[PBEsol on HSE06 geometries] m-HfO2, La–Cu complex (La_Hf–Cu_i), charge -1, spin 1/2, about C1 symmetry, nucleus: Hf with 7 O at 2.03 to 2.29 Å, 4.31 Å from the atom with the most spin (remark: hardly checked against measurements for such a metal; this charge is never the stable one; the orbital term is left out, and may be large; the isotropic part lacks core polarization): Hf-177 isotropic HFCC = 53.5 MHz, dipolar ¹⁷⁷Hf hyperfine coupling constant T (A∥ = a_iso + 2T) = 1.65 MHz